First-principles data

We ran PBE+D3(BJ) on MoSSe (P-6m2) (-2.4% uniaxial strain along [1-100]) and found that its mean ε_trans is 0.455 %.
We ran DFT (PBE) on Al3P2As (P3m1) (-3.6% uniaxial strain along [0001]) and found that its mean ε_trans is 0.780 %.
We ran DFT (PBE) on LiNbO3-type zinc metatitanate (R3c) (+0.5% uniaxial strain along [1-100]) and found that its mean ε_trans is -0.171 %.
When chalcopyrite beryllium silicon nitride (I-42d) (+2.4% uniaxial strain along [001]) is calculated with DFT (PBE), the mean ε_trans is -0.677 %.
We ran DFT (PBEsol) on β-MoSi2 (P6222) (+0.8% uniaxial strain along [1-100]) and found that its mean ε_trans is -0.148 %.
We ran DFT (PBE) on ScNaF4 (R-3m) (+1.6% uniaxial strain along [0001]) and found that its mean ε_trans is -0.288 %.
When tetragonal dimanganese antimonide (-1.5% uniaxial strain along [001]) is calculated with DFT (PBE), the mean ε_trans is 0.510 %.
When α-lithium metaaluminate (R-3m) (+2.4% uniaxial strain along [1-100]) is calculated with DFT (PBE), the mean ε_trans is -0.372 %.
When Zn5S4Se (R3m) (-2% uniaxial strain along [0001]) is calculated with DFT (PBEsol), the mean ε_trans is 0.516 %.
We ran DFT (PBEsol) on Ru2Ni2CuAl5 (P2/m) (-1.2% uniaxial strain along [001]) (remark: doubtful) and found that its mean ε_trans is 0.407 %.
We ran DFT (PBEsol) on CaCo4O8 (R-3m) (+1% uniaxial strain along [0001]) and found that its mean ε_trans is -0.108 %.
When ordered Sc0.75In0.25N (R-3m) (+1.6% uniaxial strain along [0001]) is calculated with DFT (PBEsol), the mean ε_trans is -0.297 %.